Ba3BeS4 (space group I-43m); DFT-HSE06; formation energy: -1.79 eV/atom
B1 HNa; DFT-r2SCAN; formation energy: -0.29 eV/atom [experiment: formation enthalpy -56.3 kJ/mol (rock-salt, 298 K)]
Cs3IO4 (space group Imm2, No. 44); r²SCAN+rVV10; formation energy: -1.30 eV/atom
Ra2BaTeO6 (space group Fm-3m); DFT-r2SCAN; formation energy: -2.42 eV/atom
NdRu2Zn2B (space group P4/mmm); DFT-PBE; formation energy: -0.36 eV/atom
Ba2Co2O5 (space group Ama2); r²SCAN+U; formation energy: -2.02 eV/atom
CuYZn (space group Pnma, No. 62); DFT-r2SCAN; formation energy: -0.35 eV/atom
Ca2Mn2O5 (space group Pbam, No. 55); DFT-r2SCAN; formation energy: -2.65 eV/atom
AlGeO6Sb (space group P312, No. 149); DFT-r2SCAN; formation energy: -2.11 eV/atom
Ba2CaO8Pd2Tl2 (space group I4/mmm, No. 139); DFT-r2SCAN; formation energy: -1.61 eV/atom
Dion–Jacobson layered perovskite CsLaO7Ta2; r²SCAN+rVV10; formation energy: -3.27 eV/atom
Be3ZnZr2 (space group P63/mmc, No. 194); DFT-r2SCAN; formation energy: -0.16 eV/atom